DFT results

Calculations on Ce3Ni6Si2 (Im-3m) with r²SCAN (remark: metallic, and in good metals electrons carry most of the heat) yield a K/G of 2.09, a longitudinal sound velocity of 4.63 km s⁻¹, a shear-wave speed c<sub>s</sub> of 2.50 km s⁻¹, a v<sub>m</sub> of 2.79 km s⁻¹, a Debye temp. of 334 K and a minimum lattice thermal conductivity of 0.87 W/mK.
Calculations on B2 O4 Zn1 (C2/c) with r²SCAN yield a hole effective mass at 8° from the a axis of 1.4 m₀, a m<sub>h</sub>* along b of 1.9 m₀ and a valence-band hole effective mass at an angle of 8° to the reciprocal axis c* of 4.1 m₀.
With r²SCAN, we obtain for B3 Ni1 V1 (Cmcm) a V<sub>zz</sub> at the V nucleus of 1.77 ×10²¹ V/m², a V quadrupolar asymmetry parameter η<sub>Q</sub> of 0.08, a magnitude of e²qQ/h at the V site of 2.22 MHz, a max. NQR freq. (V) of 0.475 MHz, a V<sub>zz</sub> at the Ni nucleus of 3.74 ×10²¹ V/m² and a Ni quadrupolar asymmetry parameter η<sub>Q</sub> of 0.69.
With r²SCAN, we obtain for LaMn3Si2 (C2/m) a Si 3p orbital occupancy per atom of 3.3 and a centroid of the occupied Si 3p PDOS (E<sub>F</sub> = 0) of -3.09 eV.
Calculations on In1 Ni1 Pt2 (P4/mmm) with r²SCAN yield a mean Pt Bader volume of 18.1 Å³, a mean Ni Bader volume of 11.3 Å³ and a mean In Bader volume of 13.1 Å³.
With r2SCAN+rVV10, we obtain for C<sub>7</sub>H<sub>9</sub>Cl<sub>3</sub>GaN (P-1) an electron m* at 5° relative to the c axis of 4.8 m₀ and an effective mass of electrons at an angle of 17° to [110] of 24 m₀.
Calculations on Ga5 Pd5 Y2 (Pmmm) with r²SCAN yield an incompressibility of 125 GPa.
With r²SCAN, we obtain for ThCr2Si2-type SmIr<sub>2</sub>Si<sub>2</sub> an absorptive part of the interband relative permittivity at 0.5 eV of 23, an absorptive part of the interband relative permittivity at 0.75 eV of 25, an absorptive part of the interband relative permittivity at 1 eV of 26, an absorptive part of the interband relative permittivity at 1.25 eV of 25, an absorptive part of the interband relative permittivity at 1.5 eV of 17 and an absorptive part of the interband relative permittivity at 2 eV of 15.